Calculated properties

crystal, symmetry, system, method, remark, calculated bandgap energy [eV]
AuGaSe2, P-4m2, -, GGA-PBEsol, -, 0.00
orthorhombic RuNO2F6, Cmmm, -, DFT-LDA, -, 0.78
TiSi2C3, P3m1, -2% uniaxial strain along [0001], HSE06 hybrid DFT, -, 2.13
tetragonal Ag2ZnSnS4, I-42m, "+1.5% (001) biaxial strain, out-of-plane dimension fixed", GW (G0W0 from r²SCAN), -, 1.31
monoclinic BaCa4O5, C2/m, same cell size and shape as BaSr4O5, PBE0-1/3, -, 6.01
tetragonal YVS4, I41/amd, -, HSE06 hybrid DFT, -, 1.43
Fr2MoCuI6, Fm-3m, at 1 GPa, r²SCAN+rVV10, not the ground state, 0.63
TiRuZnSn, I-4m2, -, OFR2, -, 0.00